Computed values

| formula | case | functional | remark | result |
|---|---|---|---|---|
| slab model of the tetragonal HfO2 (101) surface (P42/nmc, free-standing, 5 cation layers) | indexed with a = 3.6 Å, b = 3.6 Å, c = 5.2 Å, 2 × (O → 2 F) per 45 Å² surface cell on each side | one-shot HSE06 on r²SCAN+rVV10 orbitals and geometries | not checked against measurements; it may have no barrier to the lower form; only metastable; the k-mesh can miss a band edge | EA (bulk band edge, mean of both faces) 3.57 eV |
| slab model of the tetragonal ZrO2 (110) surface (P42/nmc, free-standing, 6 cation layers) | indexed with a = 3.6 Å, b = 3.6 Å, c = 5.2 Å, 1 × (O → 2 Cl) per 26 Å² surface cell on each side | r²SCAN+rVV10 | not checked against measurements; it may have no barrier to the lower form; only metastable; the k-mesh can miss a band edge | E_EA from the bulk CB edge on the high-vacuum-level side of the film 4.45 eV; electron affinity E_vac − E_C (bulk E_C, lower of the two faces' vacuum levels) 4.42 eV |
| freestanding Hf0.5Zr0.5O2 membrane with (100) faces and 6 cation layers, derived from the monoclinic P21/c polymorph | layered Hf/Zr ordering, 4 adsorbed H2O per face, 27 Å² surface cell | one-shot HSE06 on r²SCAN+rVV10 orbitals and geometries | not checked against measurements; some molecules are loosely bound and turn easily; sensitive to the arrangement of H; the k-mesh can miss a band edge | E_EA from the bulk CB edge on the high-vacuum-level side of the film 3.05 eV; electron affinity E_vac − E_C (bulk E_C, lower of the two faces' vacuum levels) 2.96 eV |